First-principles data

With transition-state theory on r²SCAN+rVV10, we obtain for one Ne atom in hydrogenated amorphous silicon carbonitride (SiCN:H) with 39% H (modelled as Si36N22C28H54) (at one cell's bottleneck, centred 2 Å from the nearest atom of the undisturbed glass, closest contact Ne to H 2.13 Å) (remark: not checked against measurements; the glass is a bond-switching model; uncertain by an order of magnitude or more; a real film may be far more permeable) a log₁₀[P/(mol m⁻¹ s⁻¹ Pa⁻¹)] (that cell, dilute gas, 25 °C) of -15.0, a log₁₀[P/(mol m⁻¹ s⁻¹ Pa⁻¹)] (that cell, dilute gas, 200 °C) of -14.4 and a log₁₀[P/(mol m⁻¹ s⁻¹ Pa⁻¹)] (that cell, dilute gas, 400 °C) of -14.1.
Calculations on one Xe atom in Si4O5N2 with an amorphous structure (at one cell's bottleneck, in a ring of 6 Si, 1 N and 5 O atoms, centred 1.95 Å from the nearest atom of the undisturbed glass, closest contact Xe to O 2.69 Å) with transition-state theory on r²SCAN+rVV10 (remark: not checked against measurements; a learned potential made the glass; uncertain by an order of magnitude or more; a real film may be far more permeable) yield a log₁₀[P/(mol m⁻¹ s⁻¹ Pa⁻¹)] (that cell, dilute gas, 25 °C) of -92.1, a log₁₀[P/(mol m⁻¹ s⁻¹ Pa⁻¹)] (that cell, dilute gas, 200 °C) of -63.4, a log₁₀[P/(mol m⁻¹ s⁻¹ Pa⁻¹)] (that cell, dilute gas, 400 °C) of -48.8 and a log₁₀[P/(mol m⁻¹ s⁻¹ Pa⁻¹)] (that cell, dilute gas, 900 °C) of -34.1.
Calculations on one CO2 molecule in low-k organosilicate glass (SiCOH) with a 1:3 CH3:Si ratio (Si30C10O55H30 supercell) with transition-state theory on r²SCAN+rVV10 (remark: not checked against measurements; the glass is a bond-switching model; may hold only below about 10^5 Pa; uncertain by an order of magnitude or more; a real film may be far more permeable; in some cells one of the path's saddles is unconfirmed, so the barrier may be too low) yield a 5-cell median of log₁₀ permeability at 25 °C in the dilute limit, with permeability in mol·m/(m²·s·Pa) of -19.4.
Calculations on one He atom in sp²-bonded a-BN with transition-state theory on rev-vdW-DF2 on r²SCAN+rVV10 geometries (remark: not checked against measurements; the glass is a bond-switching model; uncertain by an order of magnitude or more; a real film may be far more permeable) yield a 5-cell median of log₁₀ permeability at 25 °C in the dilute limit, with permeability in mol·m/(m²·s·Pa) of -29.5, a 5-cell median of log₁₀ permeability at 200 °C in the dilute limit, with permeability in mol·m/(m²·s·Pa) of -23.5 and a 5-cell median of log₁₀ permeability at 400 °C in the dilute limit, with permeability in mol·m/(m²·s·Pa) of -20.5.
Calculations on one NH3 molecule in SiO2 with an amorphous structure with transition-state theory on r²SCAN on r²SCAN+rVV10 geometries (remark: not checked against measurements; a learned potential made the glass; may hold only below about 10^3 Pa; uncertain by an order of magnitude or more; a real film may be far more permeable; in some cells a lower path may be missing) yield a 5-cell median of log₁₀ permeability at 25 °C in the dilute limit, with permeability in mol·m/(m²·s·Pa) of -23.9.
With transition-state theory on PBE0-D3(BJ) on r²SCAN+rVV10 geometries, we obtain for one Kr atom in hydrogenated amorphous silicon carbonitride (SiCN:H) with 21% H (modelled as Si46N32C26H28) (remark: not checked against measurements; the glass is a bond-switching model; uncertain by an order of magnitude or more; a real film may be far more permeable) a 5-cell median of log₁₀ permeability at 25 °C in the dilute limit, with permeability in mol·m/(m²·s·Pa) of -69.4, a 5-cell median of log₁₀ permeability at 200 °C in the dilute limit, with permeability in mol·m/(m²·s·Pa) of -49.1 and a 5-cell median of log₁₀ permeability at 400 °C in the dilute limit, with permeability in mol·m/(m²·s·Pa) of -38.8.
With transition-state theory on r²SCAN+rVV10, we obtain for one He atom in porous organosilicate glass (SiCOH) with two methyl groups to three Si (modelled as Si27C18O45H54) (at one cell's bottleneck, centred 3.19 Å from the nearest atom of the undisturbed glass, closest contact He to H 3.22 Å) (remark: not checked against measurements; the glass is a bond-switching model; may be far too high, as there is hardly a barrier; uncertain by an order of magnitude or more; a real film may be far more permeable) a log₁₀[P/(mol m⁻¹ s⁻¹ Pa⁻¹)] (that cell, dilute gas, 25 °C) of -11.9, a log₁₀[P/(mol m⁻¹ s⁻¹ Pa⁻¹)] (that cell, dilute gas, 200 °C) of -11.8 and a log₁₀[P/(mol m⁻¹ s⁻¹ Pa⁻¹)] (that cell, dilute gas, 400 °C) of -11.8.
Calculations on one H2 molecule in amorphous Ta2O5 (at one cell's bottleneck, in a ring of 6 Ta and 6 O atoms, centred 1.74 Å from the nearest atom of the undisturbed glass, closest contact H to O 2.11 Å) with transition-state theory on r²SCAN+rVV10 (remark: not checked against measurements; a learned potential made the glass; bonds of the glass change; uncertain by an order of magnitude or more; a real film may be far more permeable) yield a log₁₀[P/(mol m⁻¹ s⁻¹ Pa⁻¹)] (that cell, dilute gas, 25 °C) of -38.6, a log₁₀[P/(mol m⁻¹ s⁻¹ Pa⁻¹)] (that cell, dilute gas, 200 °C) of -29.2 and a log₁₀[P/(mol m⁻¹ s⁻¹ Pa⁻¹)] (that cell, dilute gas, 400 °C) of -24.4.
With transition-state theory on PBE0-D3(BJ) on r²SCAN+rVV10 geometries, we obtain for one Ne atom in amorphous SiBCN (hydrogen content 8 at.%, cell composition Si28B24N54C8H10) (remark: not checked against measurements; the glass is a bond-switching model; uncertain by an order of magnitude or more; a real film may be far more permeable; in some cells the top is approximate, as no saddle converged) a 5-cell median of log₁₀ permeability at 25 °C in the dilute limit, with permeability in mol·m/(m²·s·Pa) of -22.1, a 5-cell median of log₁₀ permeability at 200 °C in the dilute limit, with permeability in mol·m/(m²·s·Pa) of -19.0 and a 5-cell median of log₁₀ permeability at 400 °C in the dilute limit, with permeability in mol·m/(m²·s·Pa) of -17.4.
With transition-state theory on r²SCAN+rVV10, we obtain for one H2O molecule in a-Si:H with C_H = 10 at.% (simulation cell: H12Si108) (remark: not checked against measurements; a learned potential made the glass; may hold only below about 10^4 Pa; for the intact gas, which may also react with the glass; uncertain by an order of magnitude or more; a real film may be far more permeable; in some cells the gas is partly an ion, which semilocal DFT favours, or a lower path may be missing, or what the saddle joins is unconfirmed, or one of the path's saddles is unconfirmed, so the barrier may be too low) a 5-cell median of log₁₀ permeability at 25 °C in the dilute limit, with permeability in mol·m/(m²·s·Pa) of -59.9.
With transition-state theory on r²SCAN+rVV10, we obtain for one triplet O2 molecule in Si32P4O74 supercell representing PSG with Si/P = 8 (at one cell's bottleneck, in a ring of 9 Si, 1 P and 10 O atoms, centred 1.44 Å from the nearest atom of the undisturbed glass, closest contact O to O 2.55 Å) (remark: not checked against measurements; the glass is a bond-switching model; the search can miss sites where the gas takes an electron or reacts; uncertain by an order of magnitude or more; a real film may be far more permeable) a log₁₀[P/(mol m⁻¹ s⁻¹ Pa⁻¹)] (that cell, dilute gas, 25 °C) of -28.1, a log₁₀[P/(mol m⁻¹ s⁻¹ Pa⁻¹)] (that cell, dilute gas, 200 °C) of -23.3, a log₁₀[P/(mol m⁻¹ s⁻¹ Pa⁻¹)] (that cell, dilute gas, 400 °C) of -20.8 and a log₁₀[P/(mol m⁻¹ s⁻¹ Pa⁻¹)] (that cell, dilute gas, 900 °C) of -18.2.
With transition-state theory on r²SCAN+rVV10, we obtain for one CO molecule in amorphous silicon oxycarbide with 9% C and no H (modelled as Si42C10O64) (at one cell's bottleneck, in a ring of 10 Si, 1 C and 9 O atoms, centred 2.35 Å from the nearest atom of the undisturbed glass, closest contact C to O 2.55 Å) (remark: not checked against measurements; the glass is a bond-switching model; for the intact gas, which may also react with the glass; uncertain by an order of magnitude or more; a real film may be far more permeable) a log₁₀[P/(mol m⁻¹ s⁻¹ Pa⁻¹)] (that cell, dilute gas, 25 °C) of -24.4, a log₁₀[P/(mol m⁻¹ s⁻¹ Pa⁻¹)] (that cell, dilute gas, 200 °C) of -21.1, a log₁₀[P/(mol m⁻¹ s⁻¹ Pa⁻¹)] (that cell, dilute gas, 400 °C) of -19.3 and a log₁₀[P/(mol m⁻¹ s⁻¹ Pa⁻¹)] (that cell, dilute gas, 900 °C) of -17.4.
With transition-state theory on r²SCAN on r²SCAN+rVV10 geometries, we obtain for one triplet O2 molecule in Si44N62H26 model of a-SiN:H with 20% hydrogen content (remark: not checked against measurements; the glass is a bond-switching model; the search can miss sites where the gas takes an electron or reacts; for the intact gas, which may also react with the glass; may be too low, as a cell with no path isn't counted; uncertain by an order of magnitude or more; a real film may be far more permeable; in some cells the gas is partly an ion, which semilocal DFT favours, or some of the gas's spin passes to the glass) a 4-cell median of log₁₀ permeability at 25 °C in the dilute limit, with permeability in mol·m/(m²·s·Pa) of -52.9, a 4-cell median of log₁₀ permeability at 200 °C in the dilute limit, with permeability in mol·m/(m²·s·Pa) of -39.1 and a 4-cell median of log₁₀ permeability at 400 °C in the dilute limit, with permeability in mol·m/(m²·s·Pa) of -32.1.
Calculations on one H2 molecule in hydrogenated amorphous carbon (a-C:H) with 36% H (modelled as C96H54) with transition-state theory on PBE0-D3(BJ) on r²SCAN+rVV10 geometries (remark: the same calculation in r2SCAN+rVV10 missed its lab check on average over such films; the glass is a bond-switching model; uncertain by an order of magnitude or more; a real film may be far more permeable) yield a 5-cell median of log₁₀ permeability at 25 °C in the dilute limit, with permeability in mol·m/(m²·s·Pa) of -23.7, a 5-cell median of log₁₀ permeability at 200 °C in the dilute limit, with permeability in mol·m/(m²·s·Pa) of -19.9 and a 5-cell median of log₁₀ permeability at 400 °C in the dilute limit, with permeability in mol·m/(m²·s·Pa) of -17.9.
With transition-state theory on r²SCAN on r²SCAN+rVV10 geometries, we obtain for one Kr atom in amorphous Si36O75H6 cell representing SiO2 with one OH per six silicon atoms (remark: not checked against measurements; the glass is a bond-switching model; may hold only below about 10^5 Pa; uncertain by an order of magnitude or more; a real film may be far more permeable) a 5-cell median of log₁₀ permeability at 25 °C in the dilute limit, with permeability in mol·m/(m²·s·Pa) of -42.2.
Calculations on one H2O molecule in amorphous SiOₓ with x = 1.75 (modelled as Si40O70) with transition-state theory on r²SCAN+rVV10 (remark: not checked against measurements; the glass is a bond-switching model; may hold only below about 10^3 Pa; uncertain by an order of magnitude or more; a real film may be far more permeable) yield a 5-cell median of log₁₀ permeability at 25 °C in the dilute limit, with permeability in mol·m/(m²·s·Pa) of -21.4.